Simulation summary

crystal & space group & case & theory & remark & electron affinity (EA) [eV] \\
\hline
ZrPtS$_2$Se$_2$ & Pm, #6 & two-dimensional crystal, 1L & PBE+D3(BJ) & doubtful & 4.72 \\
ThCr2Si2-type BaRu$_2$As$_2$ & I4/mmm, #139 & (101)-oriented surface, 3.9 Å thick film & DFT (LDA) & - & 4.46 \\
Hf$_2$ZrSe$_6$ & - & two-dimensional crystal & DFT-PBE & - & 5.02 \\
α-germanium & - & (001)-oriented surface, 8.5 Å layer with hydrogen surface passivation & r2SCAN+rVV10 & - & 3.41 \\